{"compound": "Zn2VN3", "space_group": "Cmc21", "method": "the study of doping limits (r2SCAN+rVV10, against HSE06's band edges)", "E_CBM − E_pin for n-type doping [eV]": -0.41, "Fermi-level limit for hole doping, measured upward from the top of the valence band [eV]": 1.00, "lesser of the p-type doping limit above E_V and the n-type doping limit below E_C [eV]": -0.41}
{"compound": "ErAgTe2", "space_group": "P3m1", "method": "the study of doping limits (r2SCAN, against HSE06's band edges)", "E_CBM − E_pin for n-type doping [eV]": 1.22, "Fermi-level limit for hole doping, measured upward from the top of the valence band [eV]": 0.15, "lesser of the p-type doping limit above E_V and the n-type doping limit below E_C [eV]": 0.15}